r2SCAN+U run on Fe1 Li1 Mn1 O4 (space group #31) finished: maximum local magnetic moment = 3.86 μB, Js = 0.00 T, energy by which FM order is favored over the best competing order = -93 meV per magnetic atom
r²SCAN run on Mg1 S2 V1 (space group #166) finished: maximum local magnetic moment = 2.39 μB, Js = 0.00 T, energy by which FM order is favored over the best competing order = -108 meV per magnetic atom
r2SCAN+rVV10 run on Ba3 Bi2 Ca3 Sn1 (space group #189) finished: maximum local magnetic moment = 0.14 μB, Js = 0.07 T, absolute spin polarisation at the Fermi level = 97 %, energy by which FM order is favored over the best competing order = 52 meV per magnetic atom
r²SCAN run on ThUPdPt5 (space group P4/mmm) (remark: the magnetic order is undecided) finished: maximum local magnetic moment = 2.09 μB, Js = 0.19 T, absolute spin polarisation at the Fermi level = 88 %
r2SCAN+U run on Cs2AgFeBr6 (space group Fm-3m) finished: maximum local magnetic moment = 3.95 μB, Js = 0.00 T, energy by which FM order is favored over the best competing order = -72 meV per magnetic atom
GGA-PBE run on Cs4 Eu1 Se6 Si2 (space group #5) finished: maximum local magnetic moment = 6.88 μB, Js = 0.17 T, energy by which FM order is favored over the best competing order = 0.0 meV per magnetic atom
r2SCAN+U+rVV10 run on MnSbF8 (space group C2/c) (remark: the magnetic order is undecided) finished: maximum local magnetic moment = 3.15 μB, Js = 0.00 T, energy by which FM order is favored over the best competing order = 0.0 meV per magnetic atom
r²SCAN run on VPdPt (space group Cmcm) finished: maximum local magnetic moment = 1.25 μB, Js = 0.00 T, absolute spin polarisation at the Fermi level = 0.0 %, energy by which FM order is favored over the best competing order = -63 meV per magnetic atom